Calculations on trigonal Mn2SrF6 (P-31m) with r2SCAN+U and HSE06 yield an ε∞ of 2.10, an ionic dielectric constant of 5.32, an index of refraction of 1.45, a birefringence δ of 0.029, a reflectance R (hν < Eg) of 0.034 and an optical polarizability of 8.82 Å³ per formula unit.
With DFT-HSE06, we obtain for rhombohedral Cr2BaRb2O8 (R-3m) an ε∞ of 2.98, an index of refraction of 1.72, a birefringence δ of 0.065, a reflectance R (hν < Eg) of 0.071 and an optical polarizability of 20.5 Å³ per formula unit.